CuScSe$_{2}$ (space group #156) by DFT (r2SCAN) => crystallographic density D$_{x}$ 5.29 g/cm³, energy relative to competing phases 12 meV/atom, cohesive energy of the solid 4.53 eV/atom; vs experimental value: CuScSe2 (trigonal, P-3): density = 5.39 g/cm³ (X-ray)
LuNiGa$_{4}$H (space group #63), NSP calculation by DFT (r2SCAN) => crystallographic density D$_{x}$ 8.33 g/cm³, cohesive energy of the solid 3.58 eV/atom, total DOS at the Fermi energy 0.284 per eV per atom
AcBi$_{2}$O$_{4}$I (space group #123) by r2SCAN+D4 => crystallographic density D$_{x}$ 8.66 g/cm³
La$_{3}$PtTeI$_{2}$ (space group #160) by optB86b-vdW => crystallographic density D$_{x}$ 6.82 g/cm³, energy relative to competing phases 22 meV/atom, total DOS at the Fermi energy 0.83 per eV per atom
CdSb$_{2}$O$_{6}$ (space group #163) by r2SCAN+rVV10 => crystallographic density D$_{x}$ 7.13 g/cm³, energy relative to competing phases 131 meV/atom, cohesive energy of the solid 4.14 eV/atom
Ni$_{2}$RuZnGa$_{2}$ (space group #164) by DFT (r2SCAN) => crystallographic density D$_{x}$ 9.45 g/cm³, energy relative to competing phases 35 meV/atom, cohesive energy of the solid 4.12 eV/atom, total DOS at the Fermi energy 0.49 per eV per atom
CuZn$_{2}$Te$_{3}$ (space group #36) by DFT-PBE => crystallographic density D$_{x}$ 5.68 g/cm³, energy relative to competing phases 46 meV/atom, cohesive energy of the solid 2.45 eV/atom, total DOS at the Fermi energy 0.46 per eV per atom
SrMo$_{2}$N$_{3}$ (space group #65) by r2SCAN+rVV10 => crystallographic density D$_{x}$ 6.52 g/cm³, energy relative to competing phases 313 meV/atom, cohesive energy of the solid 5.28 eV/atom, total DOS at the Fermi energy 0.45 per eV per atom